First-principles data

| compound | system | functional | remark | result |
|---|---|---|---|---|
| a-InGaZnO (In:Ga:Zn = 1:1:4) | O atom (bonded to 1 Ga and 2 Zn; 3.25 Å from the defect) at an O vacancy (charge 0; the missing O was bonded to 1 In and 3 Zn; nearest metals Zn at 1.5 Å, Zn at 1.7 Å, In at 1.9 Å, Zn at 2.5 Å and Zn at 3.6 Å) | r2SCAN | such values missed their lab check; a learned potential made the glass | ¹⁷O quadrupolar coupling constant C_Q 4.89 MHz; η_Q 0.35 |
| a-InGaZnO (In:Ga:Zn = 1:2:1) | In atom (neighbours O at 2.15, 2.16, 2.19, 2.22, 2.27 and 2.29 Å; nearest metal Ga at 2.99 Å; 7.05 Å from the defect) at an O vacancy holding one H (charge 0; as H on metal; the missing O was bonded to 1 In and 2 Ga; nearest metals Ga at 1.9 Å, Ga at 1.9 Å, Zn at 3.0 Å, Ga at 3.1 Å and Ga at 3.2 Å) | r2SCAN | not checked against measurements; a learned potential made the glass; this method's Ga and In couplings were 30 to 70% too small in two measured radicals; the isotropic part lacks core polarization; this form is never the stable one in HSE06 | a_iso(¹¹⁵In) 178 MHz; ¹¹⁵In hyperfine coupling tensor principal component (smallest in magnitude) 174 MHz; principal value of A(¹¹⁵In) with the second-largest magnitude 174 MHz; strongest principal hyperfine coupling to the indium-115 nucleus 185 MHz |